formula  symmetry  theory  remark  result
Ir₅Zn₂SiB₂  P4/mbm  a learned potential, quasi-harmonic to first order, on a structure that the potential relaxed and DFT didn't  -  thermal expansion along c at 300 K by a learned potential 8.4 10⁻⁶/K
LiYAsH  P6̄m2  r2SCAN meta-GGA  -  density 4.91 g/cm³; cohesive energy 3.84 eV/atom
Zr₇ZnP₈  Fm3̄m  r2SCAN, for the best-conducting or the mean polarisation  above a zero of ε1 at 1.52 eV that is too damped to count  energy of the lowest plasmon for the best-conducting or the mean polarisation 18.86 eV
YCuOSe  P4/nmm  r2SCAN+rVV10  -  net magnetic moment 0.00 μB/atom